Crystal	Symmetry	System	Method	Remark	Result
Ba2BrP7	P21/m, no. 11	valence-band holes	HSE06+SOC	-	maximum S²σ/τ at 300 K 12 ×10¹⁰ W/(m K² s); maximum S²σ/τ at 600 K 27 ×10¹⁰ W/(m K² s); maximum S²σ/τ at 900 K 34 ×10¹⁰ W/(m K² s)
IrO6Sr3Y	R-3c, no. 167	-	r2SCAN	-	one-dimensional √⟨u²⟩ for Ir at 0 K 2.6 pm; one-dimensional √⟨u²⟩ for Ir at 300 K 5.6 pm
orthorhombic silicon diphosphide	Pbam, no. 55	valence-band holes	r2SCAN+SOC	-	S (900 K, doping 1e+18 cm⁻³) 690 μV/K; S (900 K, doping 1e+19 cm⁻³) 498 μV/K; S (900 K, doping 1e+20 cm⁻³) 303 μV/K; S (900 K, doping 1e+21 cm⁻³) 126 μV/K
BaCa2Se3	P-3m1, no. 164	T/K = 600	r2SCAN+rVV10	-	cubic anharmonicity of the forces at classical thermal amplitudes as a percentage of the harmonic term 27; 4ph percentage of the scattering rate of heat-carrying modes 17; coherences' conductivity κ_C as a percentage of total lattice thermal conductivity 6
nickel gallium sulfide	C2, no. 5	T/K = 600	r2SCAN	-	lattice heat conductivity 1.9 W m⁻¹ K⁻¹; isotopically pure lattice thermal conductivity 1.9 W m⁻¹ K⁻¹; lattice thermal conductivity at a crystallite size of 100 nm 1.5 W m⁻¹ K⁻¹; lattice component of thermal diffusivity 0.98 mm²/s; isochoric heat capacity per unit volume 1.96 MJ/(m³ K); C_v-weighted anharmonic phonon linewidth as % of frequency 3.2
In2SeS	P3m1	electrons	r2SCAN+SOC	The undoped crystal's own electrons and holes change the coefficient by 10 μV/K or more up to 10¹⁸ per cm³ at 900 K, and the second set's often at heavier doping and lower temperature too. Those values hang on the gap, and on giving electrons and holes the same relaxation time. r2SCAN usually makes a gap too narrow. HSE06 gives these bands a gap of 1.04 eV	peak relaxation-time-normalized power factor at 300 K with S at least 100 μV K⁻¹ in absolute value 1.9 ×10¹⁰ W/(m K² s); peak relaxation-time-normalized power factor at 600 K with S at least 100 μV K⁻¹ in absolute value 21 ×10¹⁰ W/(m K² s)
CdDy2Te4	Fd-3m, no. 227	-	r2SCAN+rVV10	-	F_vib including zero-point energy at 50 K 16 meV per atom; F_vib including zero-point energy at 100 K 8 meV per atom; F_vib including zero-point energy at 200 K -23 meV per atom; F_vib including zero-point energy at 298 K -66 meV per atom; F_vib including zero-point energy at 600 K -243 meV per atom; F_vib including zero-point energy at 1000 K -538 meV per atom
shandite-type Ni3S2Sn2	R-3m, no. 166	-	r2SCAN	-	high-frequency edge of the phonon DOS 398 cm⁻¹; average phonon frequency 178 cm⁻¹; Debye characteristic temperature from the first moment of the phonon spectrum 341 K; width of the widest forbidden frequency range between phonon bands 83 cm⁻¹; phonon zero-point energy E_ZP 33.1 meV per atom; specific heat at constant volume at 298 K 0.338 J g⁻¹ K⁻¹
Mg2O8SrV2	I41cd, no. 110	-	r2SCAN	signs depend on the cell's orientation	lattice-mediated part of the Pockels coefficient r33 0.51 pm/V; lattice-mediated part of the Pockels coefficient r13 -0.24 pm/V; lattice-mediated part of the Pockels coefficient r51 0.11 pm/V
Li2SO4·H2O	P21	-	r2SCAN	-	largest longitudinal component of the piezoelectric stress tensor in any direction 0.81 C/m²; maximum piezoelectric strain constant in shear 13.8 pC/N; largest longitudinal piezoelectric voltage constant 198 mV m/N; maximum squared thickness-shear coupling factor 6.5 %; max. e31,f (clamped film) 0.47 C/m²
B5F3O7Sn	Cmc21, no. 36	-	HSE06	-	high-frequency dielectric constant 2.67; refractive index 1.64; double refraction 0.139; electronic zero-frequency reflectivity R(0) 0.058; high-frequency polarizability α_∞ 15.0 Å³ per formula unit
YCuF6	R-3	at 300 K	r2SCAN	-	lattice thermal conductivity κ_L in the a direction 2.4 W m⁻¹ K⁻¹; lattice thermal conductivity along the b axis 2.4 W m⁻¹ K⁻¹; κ_lat (c axis) 3.8 W m⁻¹ K⁻¹